Calculated properties

compound; symmetry; system; functional; remark; computed direct gap Eg,dir [eV]; measured
SrTiO3; Amm2; +0.8% uniaxial strain along [100]; GW (G₀W₀@PBE); doubtful: the cell may not be fully relaxed; 3.751; unstrained SrTiO3 (cubic perovskite): smallest direct gap = 3.75 eV (298 K, Gamma-Gamma)
InSc3N4; P4/mmm; -; optB88-vdW; -; 0.430; -
ordered Ge0.25Si0.75; #160; -; GW (G₀W₀@PBE); -; 1.674; -
AgYTe2; #113; uniaxial strain ε = +1% along [110]; GLLB-SC; -; 1.612; -
MgSO4; #63; uniaxial strain ε = +2.4% along [010]; PBE0@PBE; -; 8.514; -
WMoS3Se; Cm; +3% biaxial strain in the (100) plane; GFN1-xTB (tight binding); -; 0.971; -
Ti4CaSrBa2O12; #139; -2% biaxial strain parallel to (110); PBE0; -; 4.250; -
ordered Ga0.5Al0.5Sb; #160; +3.38% shear, axes [1-100] and [11-20]; PBE0@PBE; -; 1.361; -